DFT results

K3AuC4N4 (R3c, No. 161) | r²SCAN | lowest optical phonon at the zone centre (negative if imaginary) 33.18 cm⁻¹ | mean electronic relative permittivity 2.562 | long-wavelength refractive index (mean over directions) 1.601 | birefringence (extraordinary less ordinary index) -0.021
BaLaZnNbO6 (P1) | PBEsol | lowest optical phonon at the zone centre (negative if imaginary) 97.36 cm⁻¹ | mean electronic relative permittivity 5.305 | long-wavelength refractive index (mean over directions) 2.303
PtCu3Al4 (P4/mmm, No. 123) | HSE06 | lowest optical phonon at the zone centre (negative if imaginary) 72.85 cm⁻¹
InGa2P2As (I-4m2, No. 119) | BEEF-vdW | lowest optical phonon at the zone centre (negative if imaginary) 75.42 cm⁻¹
Pd4AuSn (C2/m, No. 12), -1.5% strain applied along the [001] axis | HSE06 | lowest optical phonon at the zone centre (negative if imaginary) 94.23 cm⁻¹
MgHg5Se4Te2 (P3m1, No. 156) | PET-OMat-S (machine-learned potential) | lowest optical phonon at the zone centre (negative if imaginary) 13.61 cm⁻¹
LiCu3 (Pm-3m, No. 221) | rev-vdW-DF2 | lowest optical phonon at the zone centre (negative if imaginary) 168.5 cm⁻¹
ordered Cd0.4Zn0.6Te (I-4m2, No. 119), under +3.6% shear between [100] and [001] | bond-order (force field) | lowest optical phonon at the zone centre (negative if imaginary) 43.83 cm⁻¹
Sc2SbSe (P4/mmm, No. 123) | LDA | lowest optical phonon at the zone centre (negative if imaginary) 70.61 cm⁻¹
In7P2As3Sb2 (R3m, No. 160) | PBEsol | lowest optical phonon at the zone centre (negative if imaginary) 22.23 cm⁻¹ | mean lattice thermal conductivity at 300 K 7.656 W/(m K) | lattice thermal conductivity across the c axis at 300 K 8.359 W/(m K) | lattice thermal conductivity along the c axis at 300 K 6.249 W/(m K) | mean lattice thermal conductivity at 300 K with a single isotope of each element 7.676 W/(m K)
ordered InP0.5Sb0.5 (P3m1, No. 156) | r²SCAN | lowest optical phonon at the zone centre (negative if imaginary) 25.26 cm⁻¹ | mean lattice thermal conductivity at 300 K 9.118 W/(m K) | lattice thermal conductivity across the c axis at 300 K 10.83 W/(m K) | mean lattice thermal conductivity at 300 K with a single isotope of each element 9.148 W/(m K)
Mg2NiAu3 (R-3m, No. 166) | EAM (force field) | lowest optical phonon at the zone centre (negative if imaginary) 44.49 cm⁻¹
PbTiF6 (Fm-3m, No. 225) | r²SCAN | lowest optical phonon at the zone centre (negative if imaginary) -26.25 cm⁻¹ | mean electronic relative permittivity 2.381 | long-wavelength refractive index (mean over directions) 1.543 | birefringence (extraordinary less ordinary index) 0.000
InGa3PSb3 (P3m1) | PBEsol | lowest optical phonon at the zone centre (negative if imaginary) 29.36 cm⁻¹
SrMgAg5 (I-4m2, No. 119), -1.5% strain applied along the [001] axis | PBEsol | lowest optical phonon at the zone centre (negative if imaginary) 68.22 cm⁻¹
In3AlP3As (Pmm2, No. 25) | r²SCAN | lowest optical phonon at the zone centre (negative if imaginary) 58.14 cm⁻¹